Compound & Space group & System & Functional & Remark & Result \\
\hline
L12 NbRu$_{3}$ & - & (111) surface, 6.7-Å-thick slab & DFT (PBE) & - & surface formation energy 2.33 J m⁻² \\
Ge3C & P63mc & - & PBE+D3 & doubtful & density of states within about 0.4 eV of the Fermi energy 0.174 states/eV per atom \\
Mg & R-3m & neutral lattice vacancy (site 2 of 2), 27-atom supercell & DFT (PBE) & - & density of states within about 0.4 eV of the Fermi energy 0.459 states/eV per atom \\
GeSi2C2Sn & I-4m2 & neutral Ge-on-Si antisite, 30-atom cell & r2SCAN+rVV10 & - & density of states within about 0.4 eV of the Fermi energy 0.105 states/eV per atom \\
Heusler LuCu2In & Fm-3m & (110) surface, 9.3 Å film & DFT (PBE) & - & surface formation energy 1.21 J m⁻² \\
rutile GeO$_{2}$ & P4$_{2}$/mnm & neutral oxygen monovacancy, Ge-rich case, periodic cell with 24 atoms & MACE-MPA-0 (machine-learned potential) & - & formation energy E$_{f}$ 1.79 eV \\
GaTaTe$_{4}$ & P2/m & freestanding sheet, 2-layer & PBE+D3(BJ) & - & energy of cleavage 0.55 J m⁻² \\
Bi$_{2}$InTl & Pmma & (100) surface, 4.8-Å-thick slab & revPBE & doubtful & density of states within about 0.2 eV of the Fermi energy 0.364 states/eV per atom \\